Simulation summary

Crystal & Space group & System & Theory & Result \\
\hline
Cu3CsSe2 & C2/c, monoclinic & - & two-component LDA & positron lifetime in the defect-free lattice 283 ps \\
Li4SiO4 & Cmcm & - & two-component LDA & positron lifetime in the defect-free lattice 159 ps \\
Ag2BaGeS4 & I-42m, tetragonal & - & two-component LDA & positron lifetime in the defect-free lattice 218 ps \\
BeNa2GeO4 & I-4, tetragonal & vacancy: Na1 & two-component LDA & positron lifetime in the defect-free lattice 162 ps; share of the positron within 2 Å of the missing Na1 72 % \\